r2SCAN+rVV10 predicts that the reaction O-[C3H9Si]* + AlMe2(OiPr) → O-AlMe(OiPr)* + [C3H9Si]Me (AlMe2(OiPr) = isopropoxodimethylaluminium) at a full inhibitor layer of (dimethylamino)trimethylsilane (bound by SiMe3(NMe2) + H* → SiC3H9* + C2H7N; 2.8 per nm²), less one molecule per cell, on amorphous SiO₂ with 4.1×10¹⁴ OH/cm² (lateral cell area: 1.45 nm²) (remark: one patch of a glass that a learned potential made; the slab has a lower form) has a Bader charge of the reacting O atom at the transition state of -1.69 e, a Bader charge of the reacting Si atom at the transition state of 2.84 e, a Bader charge of the reacting Al atom at the transition state of 2.50 e and a Bader charge of the reacting C atom at the transition state of -0.74 e.